When Mg₂AgAu₃Cd₁₀ [#8] is calculated with PET-MAD-S 1.6 (machine-learned potential), the cell volume per atom is 20.2 A^3/atom.
We ran PBEsol on ordered MgGa₀.₅Al₁.₅O₄ [#160] and found that its single-crystal elastic constant C33 is 360.7 GPa, its single-crystal elastic constant C44 is 83.61 GPa, its Poisson's ratio (Voigt–Reuss–Hill average) is 0.274, its polycrystalline longitudinal sound velocity is 8.918 km s⁻¹, its transverse elastic wave velocity in the polycrystal is 4.973 km s⁻¹ and its Debye temperature from elastic constants is 774.8 K.
We ran PBEsol on PdIn₂F₅ [#123] ((001)-plane biaxial strain: +1%) and found that its refractive index n (λ = 193 nm) is 1.262 and its imaginary part of the refractive index at 193 nm is 1.537.
When Rb₂CdPbTe₄ [#125] is calculated with MS-B86bl (remark: doubtful: the gap is so narrow that the bands may be inverted), the m_h* (harmonic average over directions) is 0.917 m₀.